## ZrPtSe₂Te₂, nanosheet
rSCAN results
remark: doubtful
ionization energy: 5.04 eV

## In₂Sc₃AlN₆ (Cm)
DFT-PBEsol results
volume: 13.7 Å³/atom